Computed values

[HSE06 hybrid DFT] m-HfO2, N-Ti pair (N_O–Ti_Hf), charge +2, spin 1/2, on the O site with 3 Hf at a mean 2.08 Å, about C1 symmetry, nucleus: N with 1 O at 1.37 Å, 1 Ti at 2.01 Å and 1 Hf at 2.34 Å, part of the defect and with the most spin: a_iso(¹⁴N) = 34.3 MHz, axial part b of the ¹⁴N hyperfine interaction (A∥ = a_iso + 2b) = 40.6 MHz, e²Qq/h (¹⁴N) = -5.80 MHz, EFG asymmetry parameter η = 0.63, ∫(ρ↑ − ρ↓) dV over the atom's Voronoi cell = 0.792 electrons, spin-up minus spin-down s occupation in the atom's PAW sphere = 0.022 electrons
[r²SCAN on HSE06 geometries] AlN, Li-for-Al substitution (Li_Al), charge -1, spin 1/2, about C3v symmetry, nucleus: N with 4 Al at 1.89 to 1.91 Å, 2.88 Å from the atom with the most spin, mean of 3 alike (remark: in a test radical the isotropic part was over 25% off the all-electron value): a_iso(¹⁴N) = 4.36 MHz, axial part b of the ¹⁴N hyperfine interaction (A∥ = a_iso + 2b) = 2.52 MHz
[HSE06 hybrid DFT] GaN, Cd-Cd pair (Cd_Ga–Cd_Ga), charge -1, spin 1/2, about Cs symmetry, nucleus: N with 2 Ga at 1.89 Å and 2 Cd at 2.19 Å, with the most spin: a_iso(¹⁴N) = 21.9 MHz, axial part b of the ¹⁴N hyperfine interaction (A∥ = a_iso + 2b) = 29.1 MHz, e²Qq/h (¹⁴N) = 4.26 MHz, EFG asymmetry parameter η = 0.26, ∫(ρ↑ − ρ↓) dV over the atom's Voronoi cell = 0.610 electrons, spin-up minus spin-down s occupation in the atom's PAW sphere = 0.016 electrons
[r²SCAN on HSE06 geometries] β-Si3N4, B-Ge pair (B_Si–Ge_Si), charge 0, spin 1/2, about Cs symmetry, nucleus: N with 1 B at 1.58 Å and 2 Si at 1.73 Å, 2.59 Å from the atom with the most spin, mean of 2 alike (remark: in a test radical the isotropic part was over 25% off the all-electron value): a_iso(¹⁴N) = 3.51 MHz, axial part b of the ¹⁴N hyperfine interaction (A∥ = a_iso + 2b) = 1.98 MHz
[HSE06 hybrid DFT] BN [#216], Si-Si pair (Si_B–Si_B), charge +1, spin 1/2, about C2v symmetry, nucleus: N with 4 B at 1.57 to 1.59 Å, 2.98 Å from the atom with the most spin, mean of 2 alike: a_iso(¹⁴N) = 9.41 MHz, axial part b of the ¹⁴N hyperfine interaction (A∥ = a_iso + 2b) = 0.21 MHz, e²Qq/h (¹⁴N) = 0.32 MHz, EFG asymmetry parameter η = 0.59, ∫(ρ↑ − ρ↓) dV over the atom's Voronoi cell = 0.003 electrons, spin-up minus spin-down s occupation in the atom's PAW sphere = 0.003 electrons
[PBEsol on HSE06 geometries] hexagonal La2O3 [P-3m1], N on O's site next to Si on La's site, charge -1, spin 1/2, on the O site with 4 La at a mean 2.39 Å, about C1 symmetry, nucleus: N with 1 Si at 1.70 Å and 3 La at 2.50 to 2.58 Å, part of the defect, 4.24 Å from the atom with the most spin (remark: this charge is never the stable one; the cell is far too small for this state): a_iso(¹⁴N) = 0.49 MHz, axial part b of the ¹⁴N hyperfine interaction (A∥ = a_iso + 2b) = 0.05 MHz, e²Qq/h (¹⁴N) = 0.72 MHz, ∫(ρ↑ − ρ↓) dV over the atom's Voronoi cell = 0.001 electrons
[HSE06 hybrid DFT] Si2N2O [#36], B-O pair (B_Si–O_N), charge +1, spin 1/2, about C1 symmetry, nucleus: N with 3 Si at 1.70 to 1.75 Å, 2.72 Å from the atom with the most spin: a_iso(¹⁴N) = 5.10 MHz, axial part b of the ¹⁴N hyperfine interaction (A∥ = a_iso + 2b) = 2.91 MHz, e²Qq/h (¹⁴N) = -1.98 MHz, EFG asymmetry parameter η = 0.10, ∫(ρ↑ − ρ↓) dV over the atom's Voronoi cell = 0.051 electrons, spin-up minus spin-down s occupation in the atom's PAW sphere = 0.002 electrons
[r²SCAN on HSE06 geometries] cubic Y2O3 [Ia-3], N on O's site next to N on O's site, charge +2, spin 1, about C2 symmetry, nucleus: N with 1 N at 1.27 Å and 3 Y at 2.36 to 2.58 Å, part of the defect and with the most spin, mean of 2 alike (remark: in a test radical the isotropic part was over 25% off the all-electron value): a_iso(¹⁴N) = 20.7 MHz, axial part b of the ¹⁴N hyperfine interaction (A∥ = a_iso + 2b) = -11.0 MHz
[DD-PBE0 on HSE06 geometries] GaP, N-vacancy pair (N_P–V_P), charge 0, spin 1/2, about C1 symmetry, nucleus: N with 4 Ga at 2.03 to 2.06 Å, part of the defect, 2.06 Å from the atom with the most spin (remark: this charge is never the stable one): a_iso(¹⁴N) = 37.5 MHz, axial part b of the ¹⁴N hyperfine interaction (A∥ = a_iso + 2b) = 3.04 MHz, e²Qq/h (¹⁴N) = -0.41 MHz, ∫(ρ↑ − ρ↓) dV over the atom's Voronoi cell = 0.076 electrons
[r²SCAN on HSE06 geometries] baddeleyite (ZrO2), Ga-N pair (Ga_Zr–N_O), charge -1, spin 1/2, on the O site with 3 Zr at a mean 2.09 Å, about C1 symmetry, nucleus: N with 1 Ga at 1.98 Å and 2 Zr at 2.20 to 2.21 Å, part of the defect and with the most spin (remark: this charge is never the stable one; in a test radical the isotropic part was over 25% off the all-electron value): a_iso(¹⁴N) = 48.1 MHz, axial part b of the ¹⁴N hyperfine interaction (A∥ = a_iso + 2b) = 38.1 MHz
[HSE06 hybrid DFT] HfZrO4 [#7], Mg-N pair (Mg_Hf–N_O), polar orthorhombic phase, Hf and Zr in alternate (001) planes, charge +2, spin 1/2, on the O site with 2 Hf and 1 Zr at a mean 2.11 Å, about C1 symmetry, nucleus: N with 2 O at 1.34 to 1.36 Å, 1 Mg at 2.30 Å and 1 Hf at 2.31 Å, part of the defect and with the most spin: a_iso(¹⁴N) = 36.0 MHz, axial part b of the ¹⁴N hyperfine interaction (A∥ = a_iso + 2b) = 36.8 MHz, e²Qq/h (¹⁴N) = 4.67 MHz, EFG asymmetry parameter η = 0.35, ∫(ρ↑ − ρ↓) dV over the atom's Voronoi cell = 0.599 electrons, spin-up minus spin-down s occupation in the atom's PAW sphere = 0.020 electrons